First-principles data

1. SiH₃F_ads on molybdenum (111): detailed balance with unit sticking on r2SCAN+rVV10//rev-vdW-DF2 (remark: the same calculation in rev-vdW-DF2 missed its lab check on binding energies; some starts fell apart, so it may be short-lived) log10 k_des(200 °C) in s⁻¹ -2.5, log10 k_des(300 °C) in s⁻¹ 0.8, log10 k_des(400 °C) in s⁻¹ 3.0